Computed values

HSE06 ΔSCF on r2SCAN+rVV10 geometries run on α-Al2O3 (0001) (hydroxylated, bridging OH: 15.3 nm⁻²), O atom (in C2H6AlO3; bonded to O and Al; accepting an H bond from O) of the adsorbed product of the step O-AlMe2* + O3 → O-AlMe(OOOMe)* (earlier: AlMe3 monomer binds at O-H and loses Me as CH4), coverage 0.73 per nm² (remark: not checked against measurements; the product may have lower forms) finished: core-level O 1s binding-energy shift (relative to O bonded to O in gaseous O3) = -5.77 eV
r2SCAN ΔSCF run on monoclinic zirconia, S-on-O substitution, charge 0, on the O site with 3 Zr at 2.05 to 2.16 Å, atom: O with 4 Zr at 2.10 to 2.27 Å, 4.3 Å from the defect (remark: such values missed their lab check) finished: core-level O 1s binding-energy shift (relative to the same site in the perfect crystal) = 0.27 eV, core-level O 1s binding-energy shift (relative to the mean over O's sites in the perfect crystal) = 0.49 eV, initial-state part of the O 1s shift (relative to the same site in the perfect crystal) = 0.24 eV, final-state (screening) part of the O 1s shift (relative to the same site in the perfect crystal) = 0.03 eV
r2SCAN ΔSCF on r2SCAN+rVV10 geometries run on amorphous Si3N4 with 4.3 NH2 and 4.3 NH per nm², O atom (in C9H10O2Ru; bonded to C) of reacted RuCpEt(CO)2 (inserted into a surface Si-N bond), coverage 0.86 per nm² (remark: not checked against measurements; one small patch, and a learned potential made the glass; the surface is metastable, as it has a lower form; other products may be lower) finished: core-level O 1s binding-energy shift (relative to O bonded to C in gaseous RuCpEt(CO)2) = -2.52 eV, initial-state part of the O 1s shift (relative to O bonded to C in gaseous RuCpEt(CO)2) = -1.47 eV, final-state (screening) part of the O 1s shift (relative to O bonded to C in gaseous RuCpEt(CO)2) = -1.05 eV
PBEsol ΔSCF on HSE06 geometries run on amorphous ZrO2 on amorphous Al2O3, O atom (bonded to 2 Al at 1.82 to 1.84 Å and 1 Zr at 2.12 Å; 0.6 Å into the amorphous ZrO2 from the interface) in a stack (remark: atoms' shifts narrowly missed their lab check; one small model of the interface) finished: core-level O 1s binding-energy shift (relative to the mean line inside the amorphous ZrO2) = 0.26 eV, initial-state part of the O 1s shift (relative to the mean line inside the amorphous ZrO2) = -0.37 eV, final-state (screening) part of the O 1s shift (relative to the mean line inside the amorphous ZrO2) = 0.63 eV
r2SCAN ΔSCF on r2SCAN+rVV10 geometries run on HfO2(-111) (monoclinic, clean surface), O atom (in C5H7O2; bonded to C, and to Hf of the surface; one of 2 alike) of reacted acetylacetone (enol) (split into C5H7O2 (on Hf) and H (on O)), coverage 0.76 per nm² (remark: not checked against measurements; other products may be lower) finished: core-level O 1s binding-energy shift (relative to O bonded to C in gaseous Hacac) = -0.42 eV, initial-state part of the O 1s shift (relative to O bonded to C in gaseous Hacac) = 0.90 eV, final-state (screening) part of the O 1s shift (relative to O bonded to C in gaseous Hacac) = -1.32 eV
r2SCAN ΔSCF run on a-In-Ga-O (cation ratio In:Ga = 1:1), O atom (neighbours Ga at 1.90 Å (which has 4 O), Ga at 1.96 Å (4 O), In at 2.27 Å (5 O), In at 2.32 Å (5 O); 2.5 Å from the defect) at an O vacancy (charge +2; the missing O was bonded to 1 In and 2 Ga; nearest metals In at 2.1 Å, Ga at 2.2 Å, Ga at 2.3 Å, Ga at 2.7 Å and Ga at 3.2 Å) (remark: not checked against measurements; a learned potential made the glass; includes a lasting rearrangement of the glass; without the cell's charged background, about 0.2 eV higher per unit of positive charge) finished: core-level O 1s binding-energy shift (relative to its element's mean in the defect-free film) = 0.84 eV
HSE06 ΔSCF on r2SCAN+rVV10 geometries run on hydroxylated rutile SnO2(110), with 4.7 terminal OH and 4.7 bridging OH per nm², O atom (in ClMoO2; bonded to Mo; accepting an H bond from O; one of 2 alike) of the adsorbed product of the step O-H* + MoO2Cl2 → O-MoO2Cl* + HCl, coverage 0.78 per nm² (remark: not checked against measurements; the product may have lower forms) finished: core-level O 1s binding-energy shift (relative to O bonded to Mo in gaseous MoO2Cl2) = -2.42 eV
HSE06 ΔSCF on r2SCAN geometries run on amorphous In-Ga-Zn oxide (In:Ga:Zn = 3:2:1), O atom (neighbours In at 2.16 Å (which has 5 O), In at 2.17 Å (6 O), In at 2.28 Å (4 O), In at 2.59 Å (5 O); 3.4 Å from the defect) at an O vacancy (charge 0; the missing O was bonded to 2 In and 2 Ga; nearest metals In at 2.1 Å, In at 2.1 Å, Ga at 2.1 Å, Ga at 2.4 Å and In at 3.5 Å) (remark: not checked against measurements; a learned potential made the glass) finished: core-level O 1s binding-energy shift (relative to its element's mean in the defect-free film) = -1.30 eV
r2SCAN ΔSCF run on reduced-density amorphous InGaZnO4 (ρ = 5.53 g cm⁻³), O atom (of a hydroxyl; neighbours In at 2.06 Å (which has 5 O), In at 2.10 Å (6 O); H at 0.988 Å; 0.99 Å from the defect) at interstitial H (charge +1; as a hydroxyl; nearest metals In at 2.6 Å, In at 2.6 Å, Ga at 2.8 Å, Zn at 3.1 Å and In at 3.1 Å) (remark: a learned potential made the glass; includes a lasting rearrangement of the glass; without the cell's charged background, about 0.2 eV higher per unit of positive charge) finished: core-level O 1s binding-energy shift (relative to its element's mean in the defect-free film) = 1.16 eV
RPBE ΔSCF on r2SCAN+rVV10 geometries run on bare C54-TiSi2(001), O atom (bonded to H and C, and to Ti of the surface) of intact adsorbed acetic acid, coverage 0.64 per nm² (remark: not checked against measurements; the thin slab distorts; the surface is metastable, as it has a lower form) finished: core-level O 1s binding-energy shift (relative to O bonded to H and C in gaseous AcOH, after adding the adsorbate-free surface's work function) = -2.57 eV
PBEsol ΔSCF on HSE06 geometries run on La-doped HfO2/SiO2 on Si(001), O atom (bonded to 2 Si at 1.62 to 1.73 Å with an angle of 153°; 1.7 Å from the defect's centre; at the Si/SiO2 interface at the channel's upper face) at a Si dangling bond (backed by two Si and one O) (charge -1; 0.2 Å into the Si from the Si/SiO2 interface at the channel's upper face) in a stack (remark: atoms' shifts narrowly missed their lab check; one small model of the interface) finished: core-level O 1s binding-energy shift (relative to the same atom without the defect) = -0.92 eV, initial-state part of the O 1s shift (relative to the same atom without the defect) = -0.72 eV, final-state (screening) part of the O 1s shift (relative to the same atom without the defect) = -0.20 eV
HSE06 ΔSCF on r2SCAN geometries run on a-In–Ga–Zn–O with cation ratio In:Ga:Zn = 2:3:1, O atom (neighbours Ga at 1.81 Å (which has 4 O), Ga at 1.83 Å (4 O), In at 2.41 Å (5 O); 3.91 Å from the defect) at an O vacancy holding two H (charge 0; as two H on metals; the missing O was bonded to 2 In, 1 Ga and 1 Zn; nearest metals In at 1.8 Å, Ga at 2.1 Å, Zn at 2.4 Å, In at 2.4 Å and In at 3.4 Å) (remark: not checked against measurements; a learned potential made the glass) finished: core-level O 1s binding-energy shift (relative to its element's mean in the defect-free film) = 0.04 eV